crystal, space group, theory, remark, result
Zn2Ni2Ge, P-3m1, SevenNet-0 (machine-learned potential), -, "elastic constant C44 32.48 GPa; Hill-averaged Poisson ratio 0.371; speed of sound (longitudinal, polycrystalline) 4.765 km s⁻¹; vt (polycrystal) 2.157 km s⁻¹; Debye characteristic temperature from elastic data 301.3 K"
Al6As5Sb, P-4m2, PET-OMAD-S (machine-learned potential), -, "elastic constant C44 45.25 GPa; Hill-averaged Poisson ratio 0.271; HV (empirical estimate) 5.177 GPa; speed of sound (longitudinal, polycrystalline) 5.345 km s⁻¹; vt (polycrystal) 2.997 km s⁻¹; Debye characteristic temperature from elastic data 344.9 K"
Ga2CuAuTe4, I-42m, WC, -, "elastic constant C44 30.11 GPa; Hill-averaged Poisson ratio 0.333; speed of sound (longitudinal, polycrystalline) 3.536 km s⁻¹; vt (polycrystal) 1.768 km s⁻¹; Debye characteristic temperature from elastic data 194.0 K"
Ga7P2Bi4Sb, R3m, MACE-MPA-0 (machine-learned potential), -, "elastic constant C44 16.96 GPa; Hill-averaged Poisson ratio 0.336; speed of sound (longitudinal, polycrystalline) 3.421 km s⁻¹; vt (polycrystal) 1.701 km s⁻¹; Debye characteristic temperature from elastic data 185.5 K"
ScCsSeTe, R3m, MACE-MPA-0 (machine-learned potential), -, "elastic constant C44 21.07 GPa; Hill-averaged Poisson ratio 0.237; speed of sound (longitudinal, polycrystalline) 3.558 km s⁻¹; vt (polycrystal) 2.088 km s⁻¹; Debye characteristic temperature from elastic data 214.4 K"
Ga5P3AsSb, R3m, PET-MAD-S 1.6 (machine-learned potential), -, "elastic constant C44 38.16 GPa; Hill-averaged Poisson ratio 0.242; HV (empirical estimate) 6.376 GPa; speed of sound (longitudinal, polycrystalline) 5.116 km s⁻¹; vt (polycrystal) 2.983 km s⁻¹; Debye characteristic temperature from elastic data 349.8 K"
CuNiMg2, Fm-3m, HSE06, -, elastic constant C44 61.91 GPa; Hill-averaged Poisson ratio 0.303
Cs3AuBr2, I4/mmm, MACE-MPA-0 (machine-learned potential), -, "elastic constant C44 1.85 GPa; Hill-averaged Poisson ratio 0.308; speed of sound (longitudinal, polycrystalline) 1.762 km s⁻¹; vt (polycrystal) 0.928 km s⁻¹; Debye characteristic temperature from elastic data 84.35 K"
ordered CdS0.2Te0.8, I-4m2, PET-OMAD-S (machine-learned potential), -, "elastic constant C44 20.50 GPa; Hill-averaged Poisson ratio 0.347; speed of sound (longitudinal, polycrystalline) 3.328 km s⁻¹; vt (polycrystal) 1.613 km s⁻¹; Debye characteristic temperature from elastic data 169.7 K"
In2Mn3VC2, P3m1, PET-OMat-S (machine-learned potential), -, "elastic constant C44 75.81 GPa; Hill-averaged Poisson ratio 0.230; speed of sound (longitudinal, polycrystalline) 5.496 km s⁻¹; vt (polycrystal) 3.256 km s⁻¹; Debye characteristic temperature from elastic data 458.3 K"
HfTiO4, I41/amd, PET-OMAD-S (machine-learned potential), -, "elastic constant C44 22.57 GPa; Hill-averaged Poisson ratio 0.387; speed of sound (longitudinal, polycrystalline) 6.298 km s⁻¹; vt (polycrystal) 2.700 km s⁻¹; Debye characteristic temperature from elastic data 397.1 K"
TiHfGe, P4/nmm, PBEsol, -, "elastic constant C44 51.45 GPa; direction-averaged Drude plasma frequency 3.733 eV; ħω_p,ab 4.197 eV; ħω_p,c 2.564 eV; direction-averaged ρλ 14.49 10⁻¹⁶ Ω m²; in-plane ρλ product 11.76 10⁻¹⁶ Ω m²"
MgCuAl, P-62m, PET-OMat-S (machine-learned potential), -, "elastic constant C44 39.05 GPa; Hill-averaged Poisson ratio 0.319; speed of sound (longitudinal, polycrystalline) 5.514 km s⁻¹; vt (polycrystal) 2.842 km s⁻¹; Debye characteristic temperature from elastic data 372.8 K"
ordered PbSi1.5Ge2.5, R3m, PET-OMat-S (machine-learned potential), -, "elastic constant C44 16.49 GPa; Hill-averaged Poisson ratio 0.310; speed of sound (longitudinal, polycrystalline) 3.759 km s⁻¹; vt (polycrystal) 1.973 km s⁻¹; Debye characteristic temperature from elastic data 221.5 K"
NiRh2Sc, P4/mmm, PET-OMat-S (machine-learned potential), -, "elastic constant C44 99.41 GPa; Hill-averaged Poisson ratio 0.314; speed of sound (longitudinal, polycrystalline) 5.300 km s⁻¹; vt (polycrystal) 2.759 km s⁻¹; Debye characteristic temperature from elastic data 378.0 K"
CdHgZn2Se4, R3m, PBEsol, -, "elastic constant C44 17.09 GPa; Hill-averaged Poisson ratio 0.346; speed of sound (longitudinal, polycrystalline) 3.638 km s⁻¹; vt (polycrystal) 1.766 km s⁻¹; Debye characteristic temperature from elastic data 201.1 K"
Al3AuFeMn, I4/mmm, PET-OMat-S (machine-learned potential), doubtful: it relaxed to a cell whose proportions differ from the given one's by over 8%, "elastic constant C44 54.36 GPa; Hill-averaged Poisson ratio 0.343; speed of sound (longitudinal, polycrystalline) 4.932 km s⁻¹; vt (polycrystal) 2.409 km s⁻¹; Debye characteristic temperature from elastic data 335.9 K"
KMgSbCl6, P312, PET-MAD-S 1.6 (machine-learned potential), -, "elastic constant C44 8.16 GPa; Hill-averaged Poisson ratio 0.331; speed of sound (longitudinal, polycrystalline) 3.240 km s⁻¹; vt (polycrystal) 1.630 km s⁻¹; Debye characteristic temperature from elastic data 175.7 K"
cadmium nitride (Cd3N2), P63/mmc, MACE-MPA-0 (machine-learned potential), -, "elastic constant C44 31.84 GPa; Hill-averaged Poisson ratio 0.360; speed of sound (longitudinal, polycrystalline) 4.443 km s⁻¹; vt (polycrystal) 2.078 km s⁻¹; Debye characteristic temperature from elastic data 272.0 K"
Ir2HfB2, I4/mmm, MACE-MPA-0 (machine-learned potential), -, "elastic constant C44 122.3 GPa; Hill-averaged Poisson ratio 0.299; speed of sound (longitudinal, polycrystalline) 5.191 km s⁻¹; vt (polycrystal) 2.779 km s⁻¹; Debye characteristic temperature from elastic data 401.0 K"
ZrCaSe2, P63/mmc, SevenNet-l3i5 (machine-learned potential), -, "elastic constant C44 52.10 GPa; Hill-averaged Poisson ratio 0.271; speed of sound (longitudinal, polycrystalline) 4.975 km s⁻¹; vt (polycrystal) 2.790 km s⁻¹; Debye characteristic temperature from elastic data 325.1 K"
ordered Ge0.2Si0.8C, I-4m2, PET-OMAD-S (machine-learned potential), -, "elastic constant C44 211.5 GPa; Hill-averaged Poisson ratio 0.184; HV (empirical estimate) 24.87 GPa; speed of sound (longitudinal, polycrystalline) 10.55 km s⁻¹; vt (polycrystal) 6.563 km s⁻¹; Debye characteristic temperature from elastic data 979.1 K"
InAl2As3, I-4m2, PET-OMAD-S (machine-learned potential), -, "elastic constant C44 39.85 GPa; Hill-averaged Poisson ratio 0.291; HV (empirical estimate) 4.579 GPa; speed of sound (longitudinal, polycrystalline) 4.818 km s⁻¹; vt (polycrystal) 2.614 km s⁻¹; Debye characteristic temperature from elastic data 298.8 K"
YV2Al4, I4/mmm, MACE-MPA-0 (machine-learned potential), -, "elastic constant C44 66.34 GPa; Hill-averaged Poisson ratio 0.227; speed of sound (longitudinal, polycrystalline) 6.860 km s⁻¹; vt (polycrystal) 4.076 km s⁻¹; Debye characteristic temperature from elastic data 522.1 K"